| Compound | Functional | Remark | Result |
|---|---|---|---|
| the reaction SiCl3CH3* → CH3* + SiCl3* on Ir(111) | harmonic transition-state theory on RPBE//rev-vdW-DF2 | only an estimate, as no saddle converged | log10(k_rev/s⁻¹) at 300 °C, per site at unit coverages -3.3; log10 of the reactive sticking coefficient at 300 °C -17.8 |
| surface reaction BHOH_ads → BOH_ads + H_ads on single-crystal Ru(0001) | harmonic transition-state theory on rev-vdW-DF2 | this method missed its lab check on barriers | log10(k_rev/s⁻¹) at 300 °C, per site at unit coverages 10.9 |